Computed values

At the DD-PBE0 on r²SCAN geometries level, interstitial Mo in a-SiCN:H with 39 at.% H (q = 0, ensemble mean over amorphous models, lowest-energy site in each) (remark: not checked against measurements; the glass is a bond-switching model) shows a solution energy referenced to the isolated Mo atom of -2.26 eV.

At the transition-state theory on ωB97M-V//r²SCAN+rVV10 level, the reaction SiCl2(g) + Cl* → SiCl3* (insertion in a surface bond) at a surface Si atom on fully strained Si0.75Ge0.25(001)-(2×1) on the Si lattice, Cl-covered, in-plane strain −1.0% (2.36 nm² simulation cell) (remark: not checked against measurements; one random arrangement of the alloy) shows a decadic logarithm of the rate per available site in 1/s, from the gas phase over the barrier, at 1 Torr and 400 °C of -0.9, a decadic logarithm of the rate per available site in 1/s, from the gas phase over the barrier, at 1 Torr and 600 °C of -0.4, a decadic logarithm of the rate per available site in 1/s, from the gas phase over the barrier, at 1 Torr and 800 °C of 0.0, a decadic logarithm of the rate per available site in 1/s, from the gas phase over the barrier, at 1 Torr and 1000 °C of 0.3, a log10 of the surface reaction rate constant in s⁻¹, starting from the adsorbed state, at 400 °C of 7.8 and a log10 of the surface reaction rate constant in s⁻¹, starting from the adsorbed state, at 600 °C of 8.6.

At the PBE0-D3(BJ)//ωB97X-D3(BJ) level, gaseous Al2Me6 (name: trimethylaluminium dimer) (remark: not checked against measurements) shows an EA_ad (rearranged anion structure) of 0.45 eV and a VDE of the anion after isomerisation of 2.61 eV.

At the ωB97M-V without VV10//ωB97X-D3(BJ) level, gaseous Cu(OiPr) (name: isopropoxocopper) shows a μ of 3.60 D.

According to PBE0-D3(BJ), gaseous BCl3(PH3) has an electric dipole moment of 5.53 D, a HOMO energy, E_HOMO of -8.21 eV, a calculated H-L gap of 7.43 eV, a zero-point vibrational energy of 93.1 kJ/mol, a S⦵(298 K) of 354 J/(mol K) and a harmonic wavenumber of the most intense infrared absorption of 785 cm^-1.

According to binary-encounter-Bethe (BEB) theory on Hartree-Fock orbitals with an ωB97M-V threshold, gaseous InH2(NHMe) (name: dihydrido(methylamido)indium) (remark: not checked against measurements) has a peak electron-impact TICS of 10.3 Å² and an energy of the electron-impact ionisation cross-section maximum of 74 eV.

According to transition-state theory on optB88-vdW//r²SCAN+rVV10, the reaction O-H* + HfCpCl3 → O-Hf(C5H5)Cl2* + HCl (HfCpCl3 = trichloro(cyclopentadienyl)hafnium) on amorphous TiO2 with 4.1 OH per nm² (1.46 nm² cell, gas at 10 Pa) (remark: not checked against measurements; one patch of a glass that a learned potential made; with estimated vibrations) has an Arrhenius desorption energy E_des of the gaseous product, T = 250 °C of 0.51 eV and a decadic logarithm of the rate constant for release of the gaseous product from the surface in s⁻¹ at 250 °C of 11.1.

According to PBEsol (partly with r²SCAN force constants) + T-matrix and Boltzmann transport, O_{C} in 4H-CSi (4H, C(h) site, q = +1, S = 1/2, n_def = 1×10²⁰ cm⁻³, no phonon-carrier scattering) (remark: the same calculation in r2SCAN missed its lab check on dopants that give free carriers; the defect's scattering is probably a little low; leaves out scattering by the defect's spin or reorientation; from a small supercell, whose images affect the defect strongly) has an average phonon-defect scattering rate at 2 THz due to force-constant changes only of 0.53 ns⁻¹, an average phonon-defect scattering rate at 3 THz due to force-constant changes only of 3.5 ns⁻¹, an average phonon-defect scattering rate at 4 THz due to force-constant changes only of 18 ns⁻¹, an average phonon-defect scattering rate at 6 THz due to force-constant changes only of 140 ns⁻¹, an average phonon-defect scattering rate at 8 THz due to force-constant changes only of 110 ns⁻¹ and an average phonon-defect scattering rate at 12 THz due to force-constant changes only of 80 ns⁻¹.

At the rev-vdW-DF2//r²SCAN+rVV10 level, the removal of one surface atom as MoO2Cl2(g) on Mo(110), with half a layer of O in threefold hollows (2×1), after adsorbing 14.3 Cl per nm² (1.12 nm² cell) (remark: not checked against measurements; a rebuilt layer, which a real surface needn't reach; an upper bound) shows an E_rem, lowest value among the sites found, any ligands sourced from the surface of 2.45 eV.

At the CCSD(T)//ωB97X-D3(BJ) level, gaseous SeCl(OiPr) (name: chloro(isopropoxo)selenium) (remark: not checked against measurements) shows a vertical IP of 8.81 eV, an EA_vert of 0.04 eV, an EA_ad of 1.65 eV and a vertical electron detachment energy of the anion of 3.49 eV.

At the r²SCAN+rVV10 level, the reaction SiH2Cl2(g) → SiHCl2* + H* (dissociative adsorption) at the two atoms of the upper terrace's last dimer (bare Si and bare Si) on H-covered Si(001)-(2×1) with rebonded SB step edges, apart from the reacting sites (4.73 nm² simulation cell) shows a R(Si-Si) in the transition-state geometry, new bond of 3.03 angstrom, a TS distance between the H and Si atoms that become bonded of 1.72 angstrom, a transition-state interatomic distance of the Si–H bond broken in the reaction of 1.58 angstrom and a lower bound on ν_imag at the transition state of 94 cm^-1.

At the r²SCAN with semicore states level, an In atom (bonded to 6 O at 2.10 to 2.43 Å) (the lower in coupling of 2 such) in amorphous InGaZnO4 (quenched sample no. 6, free of defects) (remark: such values missed their lab check, which had only other elements; a learned potential made the glass) shows a ¹¹⁵In quadrupolar coupling constant C_Q of -178 MHz.